Calculations on Zn2AlVN4 [Pc, No. 7] with HSE06 yield a calculated least direct gap of 3.62 eV.

Calculations on LiAgGa2O4 [P-3m1] with r2SCAN yield a net magnetic moment of 0.0 μB/atom.

Calculations on Hf7O13(TeO3) [P1, No. 1] with r2SCAN yield a hole self-trapping energy of 0.82 eV and a depth of the self-trapped hole's level of 1.85 eV.

With PBEsol, we obtain for Ba2PdGe [P2_1/m, No. 11] a bulk modulus of 35 GPa.